Calculated properties

* Cs2K2TeSe [Imma]: PBE0 calculated band gap 3.47 eV
* Ti4C3Ge [P63/mmc, #194], Hf_{Ti} (6-fold site), doped with 12.5% hafnium: r²SCAN+SOC density of states within about 0.4 eV of the Fermi level 0.273 states/eV per atom
* V5Ru6Si [Cmmm, #65]: PBEsol density of states within about 0.4 eV of the Fermi level 1.038 states/eV per atom
* Cs4BeP2 [R-3m]: PBEsol static dielectric constant 9.6
* Y5PdTe4 [I4/m], (110) surface, 13.4 Å film: TASK work function 2.73 eV
* γ2-Mn5Al8, Na_{Mn} (next to 3 Al and 9 Mn), substituted fraction x = 1/10: PBEsol (remark: doubtful) net spin moment of the cell 16.33 μB
* Ba2Zn2O2SeTe [P3m1], (11-20) surface, 8.4 Å film: r²SCAN+D3(BJ)-ATM electron affinity 1.76 eV
* YAuCuIn, (110) film, about 10 Å thick, with Pt for the outermost Au: MGGAC work function 3.85 eV
* SrPdIn4 [P21/m], Au substituting for Pd, 1 in 4: rVV10 density of states within about 0.4 eV of the Fermi level 0.389 states/eV per atom
* Ni4AlGe [Pmc21]: LDA density of states within about 0.4 eV of the Fermi level 0.533 states/eV per atom
* NaBeP [P-6m2], Al substituting for Be, 12.5% Al: PBEsol (remark: doubtful: the cells may be in different spin or electronic states, so their differences needn't come from the stated change) calculated widest gap near the Fermi level 0.398 eV
* MoNi2Zn [P4/mmm, #123]: r²SCAN volume 12.2 Å³/atom
* ordered Sc0.4Ga0.2Al0.4N [Imm2, #44], N_{i}^0, 50-atom host supercell: HSE06 (remark: doubtful) calculated widest gap near the Fermi level 1.918 eV
* (110)-oriented ordered InP0.5Sb0.5 surface [I-42d, #122], 4.4 Å slab: r²SCAN+D3(BJ) calculated band gap 1.73 eV
* ZrVRh6 [P4/mmm, #123], W_{V}, substituted fraction x = 1/4: PET-OMat-S (machine-learned potential) substitution energy 0.31 eV
* Ni3Sb [I4/mmm, #139]: r²SCAN density of states within about 0.2 eV of the Fermi level 0.517 states/eV per atom
* Sr2Zn3Ga4Si [P-4m2], neutral Ga vacancy (site 3 of 3), 30-atom cell, from the pure elements: r²SCAN+rVV10 formation energy 1.19 eV
* (11-20)-oriented TiVMo2N4 surface [P-6m2, #187], 5.6 Å slab: r²SCAN surface energy 2.67 J/m2
* (11-20)-oriented TaW2MoN4 surface [P-6m2, #187], 7.1 Å slab: HSEsol+SOC work function 4.35 eV
* TaRuP [Pnma, #62], Fe_{Ru}, substituted fraction x = 1/8: r²SCAN substitution energy 0.53 eV
* ZrCuGa [Pnma], (100) surface, 6.5 Å film: r²SCAN surface energy 2.12 J/m2
* LiFePb2O6 [R3, #146]: PBEsol formation energy -1.27 eV/atom
* CuAlGe [F-43m, #216], Cu_{Ge}^0, 24-atom host supercell: optB86b-vdW density of states within about 0.4 eV of the Fermi level 0.290 states/eV per atom
* Ti2V2W3 [R-3m], (10-11) surface, 11.2 Å film: r²SCAN surface energy 2.57 J/m2